Relaxed structures from a DFT study of perovskite BaZrO3 with 1 La for Ba and 1 N for O in 8 formula units; lowest arrangement found, stress-free

They can include metastable forms, forms that only their symmetry keeps from distorting, and reference structures, such as a clean host or a free molecule. Many lattices were held, and may come from another functional. Learned potentials proposed many of the starting structures, and made any amorphous part.

A crystal, started in the perovskite structure (Ba7LaZr8NO23), loosely relaxed in PBEsol with the lattice free:
{"group": "Pm", "cell": {"a": 8.319, "b": 8.329, "c": 8.355, "beta": 90.04}, "sites": [["Ba", "1a", 0.5051, 0, 0.0124], ["Ba", "1a", 0.5064, 0, 0.5001], ["Ba", "1a", 0.9958, 0, 0.0033], ["Ba", "1a", 0.9966, 0, 0.4983], ["Ba", "1b", 0.5005, 0.5, 0.998], ["Ba", "1b", 0.9972, 0.5, 0.9931], ["Ba", "1b", 0.9989, 0.5, 0.497], ["La", "1b", 0.4932, 0.5, 0.489], ["N", "1b", 0.7018, 0.5, 0.2935], ["O", "1a", 0.222, 0, 0.2594], ["O", "1a", 0.2819, 0, 0.7415], ["O", "1a", 0.7192, 0, 0.7704], ["O", "1a", 0.7734, 0, 0.235], ["O", "1b", 0.2223, 0.5, 0.7609], ["O", "1b", 0.2939, 0.5, 0.2551], ["O", "1b", 0.7789, 0.5, 0.7322], ["O", "2c", 0.0019, 0.2244, 0.7563], ["O", "2c", 0.0022, 0.2799, 0.2412], ["O", "2c", 0.25, 0.2686, 0.4994], ["O", "2c", 0.2646, 0.2455, 0.9996], ["O", "2c", 0.4985, 0.2189, 0.262], ["O", "2c", 0.5016, 0.2929, 0.7242], ["O", "2c", 0.7407, 0.2673, 0.9991], ["O", "2c", 0.7614, 0.2243, 0.5027], ["Zr", "2c", 0.2507, 0.2495, 0.2495], ["Zr", "2c", 0.2518, 0.2506, 0.7489], ["Zr", "2c", 0.7487, 0.2571, 0.2524], ["Zr", "2c", 0.7498, 0.2503, 0.7482]]}

A crystal, started in the perovskite structure (7 Ba, 1 La, 1 N, 23 O and 8 Zr atoms), loosely relaxed in PBEsol with the lattice free:
40
Lattice="8.3116 0.0054 0.007 0.0054 8.2955 0.0001 0.007 0.0001 8.4033" pbc="T T T"
O 2.162 1.832 0.012
Ba 4.172 4.122 0.018
O 2.24 6.483 0.007
La 3.959 8.174 0.019
O 5.841 8.271 1.836
O 1.842 4.104 1.921
O 4.183 5.94 2.031
O 0.013 1.759 2.136
Zr 2.087 2.038 2.102
Zr 6.223 2.028 2.093
O 4.168 2.322 2.082
Zr 6.227 6.204 2.085
O 8.308 6.481 2.07
O 2.477 8.285 2.077
O 6.477 4.12 2.189
Zr 2.076 6.18 2.159
Ba 4.168 4.135 4.148
O 6.213 1.923 4.201
O 2.152 2.12 4.21
Ba 8.314 4.124 4.213
N 2.158 6.14 4.207
O 6.225 6.315 4.198
Ba 4.142 8.24 4.217
Ba 0.033 8.242 4.251
O 5.978 4.118 6.182
Zr 2.097 2.034 6.315
Zr 6.234 2.025 6.316
O 0.025 2.283 6.303
Zr 2.091 6.174 6.254
Zr 6.239 6.201 6.318
O 1.849 8.282 6.255
O 0.012 5.943 6.362
O 6.543 8.266 6.388
O 4.18 1.658 6.468
O 2.365 4.1 6.468
O 4.197 6.583 6.472
O 6.307 2.18 8.404
Ba 8.288 4.122 8.402
O 6.258 6.085 8.399
Ba 0.021 8.245 8.391

A crystal, started in the perovskite structure (7 Ba, 1 La, 1 N, 23 O and 8 Zr atoms), relaxed in PBEsol with the lattice free:
40
Lattice="8.3973 0.0098 0.0054 0.0098 8.3099 -0.0048 0.0054 -0.0048 8.2982" pbc="T T T"
O 1.973 1.805 0.033
O 6.386 2.347 0.04
Ba 0.015 4.136 0.014
O 6.189 5.952 0.022
O 2.166 6.458 0.014
Ba 4.201 8.302 0.003
Ba 8.398 8.263 0.021
O 2.061 4.137 1.812
O 6.296 8.309 1.852
O 4.201 2.134 2.006
O 8.396 6.293 1.97
Zr 2.103 2.059 2.104
Zr 6.296 2.069 2.112
Zr 2.087 6.192 2.105
Zr 6.31 6.207 2.112
O 4.197 6.169 2.203
O 0.005 2.108 2.319
O 2.148 8.292 2.37
O 6.47 4.151 2.479
O 2.155 2.428 4.149
O 6.157 1.822 4.157
Ba 4.207 4.118 4.193
O 1.857 5.815 4.162
O 6.38 6.503 4.168
Ba 4.236 8.31 4.19
Ba 8.391 8.288 4.176
La 8.398 3.961 4.273
O 6.318 4.166 5.869
N 8.398 2.269 5.976
O 2.083 8.275 5.958
O 4.195 6.248 6.123
Zr 2.056 2.047 6.243
Zr 2.096 6.19 6.232
Zr 6.299 6.207 6.237
O 4.199 2.069 6.31
Zr 6.342 2.063 6.252
O 8.392 6.14 6.317
O 2.173 4.149 6.504
O 6.35 8.291 6.491
Ba 4.167 4.116 8.296

A crystal, started in the perovskite structure (Ba7LaZr8NO23), relaxed in r2SCAN+rVV10 with the lattice free:
{"group": "C2", "cell": {"a": 11.793, "b": 11.807, "c": 8.414, "beta": 90.16}, "sites": [["Ba", "2a", 0, 0.4955, 0], ["Ba", "2a", 0, 0.9992, 0], ["Ba", "2b", 0, 0.9953, 0.5], ["Ba", "4c", 0.2471, 0.2478, 0.0022], ["Ba", "4c", 0.2497, 0.747, 0.5021], ["La", "2b", 0, 0.4828, 0.5], ["N", "2b", 0, 0.2796, 0.5], ["O", "2a", 0, 0.2398, 0], ["O", "2a", 0, 0.7388, 0], ["O", "2b", 0, 0.7579, 0.5], ["O", "4c", 0.1045, 0.6028, 0.2727], ["O", "4c", 0.1081, 0.3921, 0.7581], ["O", "4c", 0.1134, 0.1098, 0.2633], ["O", "4c", 0.1139, 0.8845, 0.7536], ["O", "4c", 0.138, 0.3613, 0.2341], ["O", "4c", 0.1382, 0.6357, 0.742], ["O", "4c", 0.1384, 0.859, 0.242], ["O", "4c", 0.1396, 0.1352, 0.7396], ["O", "4c", 0.2385, 0.4865, 0.5009], ["O", "4c", 0.2499, 0.0084, 0.9992], ["Zr", "4c", 0.0003, 0.2476, 0.7445], ["Zr", "4c", 0.0005, 0.7459, 0.7488], ["Zr", "4c", 0.2486, 0.4969, 0.2504], ["Zr", "4c", 0.2492, 0.4973, 0.7507]]}

A crystal, started in the perovskite structure (7 Ba, 1 La, 1 N, 23 O and 8 Zr atoms), relaxed in LDA with the lattice free:
40
Lattice="8.345 0.0113 0.0078 0.0113 8.2381 -0.0058 0.0078 -0.0058 8.2315" pbc="T T T"
O 1.979 1.77 0.032
O 6.327 2.349 0.041
Ba 0.016 4.1 0.016
Ba 4.138 4.084 0
O 6.168 5.878 0.023
O 2.135 6.423 0.013
Ba 4.176 8.235 0.004
Ba 8.348 8.2 0.029
O 2.047 4.102 1.777
O 6.253 8.236 1.817
O 4.177 2.125 2.006
O 8.347 6.245 1.973
Zr 2.091 2.044 2.089
Zr 6.26 2.054 2.098
Zr 2.077 6.142 2.088
Zr 6.272 6.155 2.096
O 4.174 6.107 2.171
O 0.006 2.073 2.274
O 2.146 8.219 2.369
O 6.446 4.115 2.488
O 6.133 1.778 4.127
O 2.125 2.43 4.116
O 1.862 5.745 4.128
O 6.329 6.467 4.136
Ba 8.338 8.222 4.141
La 8.347 3.958 4.248
Ba 4.179 4.083 4.158
Ba 4.211 8.239 4.157
O 6.267 4.128 5.801
N 8.347 2.264 5.945
O 2.062 8.201 5.891
O 4.171 6.202 6.087
Zr 2.045 2.031 6.192
O 4.174 2.04 6.242
Zr 6.303 2.046 6.204
Zr 2.087 6.138 6.182
O 8.343 6.053 6.237
Zr 6.261 6.152 6.19
O 2.177 4.112 6.472
O 6.327 8.216 6.463
